When aluminum-site cadmium (CdAl) in orthorhombic Hf4Al3 in Cmmm (sublattice concentration 1/12) is calculated with MACE-MPA-0 (machine-learned potential), the ΔE_sub is 0.99 eV.

We ran LDA on molybdenum-site chromium (CrMo) in hexagonal WMoS2Se2 in P-6m2 (sublattice concentration 1/4) (remark: doubtful: it includes the strain energy of another functional's geometry) and found that its ΔE_sub is 0.96 eV.

We ran MS2 on germanium-site bismuth (BiGe) in orthorhombic Sn3Ge2SiN8 in Imm2 (sublattice concentration 1/4) (remark: doubtful: it includes the strain energy of another functional's geometry) and found that its ΔE_sub is 3.16 eV.

When tellurium-site antimony (SbTe) (site 2 of 4) in monoclinic In3Ga3Se2Te4 in Cm (sublattice concentration 1/12) is calculated with r2SCAN+D3(BJ), the ΔE_sub is 1.49 eV.

When N substituting for O (next to 1 Al and 2 Ga) in GaAlO3 in Cm (1 in 18) is calculated with PBE, the ΔE_sub is 4.45 eV.

We ran LDA on silicon-site phosphorus (PSi) (site 5 of 5) in monoclinic Si5C3Ge2 in Cm (sublattice concentration 1/15) (remark: doubtful: it includes the strain energy of another functional's geometry) and found that its ΔE_sub is 0.21 eV.

We ran r2SCAN on Sb substituting for Si (site 2 of 2) in SiGe in I212121 (1 in 16) and found that its ΔE_sub is 1.09 eV.

We ran revPBE+D3(BJ) on S substituting for Sb in Al3SbAs2 in Imm2 (1 in 5) (remark: doubtful: it includes the strain energy of another functional's geometry) and found that its ΔE_sub is -0.76 eV.

We ran PET-OMat-S (machine-learned potential) on aluminum-site tin (SnAl) in rhombohedral scandium aluminate (ScAlO3) in R3c (sublattice concentration 1/8) and found that its ΔE_sub is 5.10 eV.

We ran PBEsol on gallium-site cadmium (CdGa) in wurtzite gallium nitride in P63mc (sublattice concentration 1/18) and found that its ΔE_sub is 3.83 eV.

We ran SevenNet-0 (machine-learned potential) on sulfur-site tellurium (TeS) (site 2 of 6) in trigonal Mg2Pb3SnS6 in P3m1 (sublattice concentration 1/18) and found that its ΔE_sub is 0.69 eV.

When nitrogen-site arsenic (AsN) (site 1 of 3) in trigonal GaAl5N6 in P31m (sublattice concentration 1/18) is calculated with PET-OMat-S+D3(BJ) (machine-learned potential), the ΔE_sub is 5.04 eV.

When boron-site germanium (GeB) in chalcopyrite CuBS2 (sublattice concentration 1/8) is calculated with r2SCAN, the ΔE_sub is 2.06 eV.

When iridium-site gallium (GaIr) in pyrite iridium oxide (sublattice concentration 1/8) is calculated with PBEsol, the ΔE_sub is -2.16 eV.

When Bi substituting for Pb in PbCdTe2 in R-3m (1 in 7) is calculated with PBE (remark: doubtful), the ΔE_sub is 0.38 eV.

We ran revPBE on aluminum-site tin (SnAl) in rhombohedral ordered Ga0.5Al0.5Sb in R3m (sublattice concentration 1/7) (remark: doubtful: it includes the strain energy of another functional's geometry) and found that its ΔE_sub is 0.63 eV.

When nitrogen-site sulfur (SN) in wurtzite aluminum nitride (sublattice concentration 1/18) is calculated with MACE-MPA-0 (machine-learned potential), the ΔE_sub is 2.39 eV.

We ran rev-vdW-DF2 on tellurium-site antimony (SbTe) (site 3 of 3) in trigonal ordered MoSe0.5Te1.5 in P3m1 (sublattice concentration 1/12) (remark: doubtful) and found that its ΔE_sub is 1.03 eV.

We ran r2SCAN+rVV10 on sulfur-site tellurium (TeS) (site 2 of 4) in hexagonal NbW2SnS8 in P-6m2 (sublattice concentration 1/24) and found that its ΔE_sub is 1.34 eV.

We ran PBE on sulfur-site nitrogen (NS) in trigonal MgSn2SSe2 in P-3m1 (sublattice concentration 1/4) and found that its ΔE_sub is 2.58 eV.

We ran PET-MAD-S 1.6 (machine-learned potential) on gold-site zinc (ZnAu) in β-Ti3Au (sublattice concentration 1/8) and found that its ΔE_sub is 1.08 eV.

We ran PBE on iodine-site sulfur (SI) (site 1 of 2) in triclinic Sc8P3I3 in P-1 (sublattice concentration 1/6) and found that its ΔE_sub is -3.47 eV.

When tungsten-site iron (FeW) in trigonal WMoSe3Te in P3m1 (sublattice concentration 1/4) is calculated with optB88-vdW (remark: doubtful: it includes the strain energy of another functional's geometry), the ΔE_sub is 1.30 eV.

We ran r2SCAN on magnesium-site titanium (TiMg) in cubic Laves phase MgZn2 (sublattice concentration 1/8) and found that its ΔE_sub is -0.19 eV.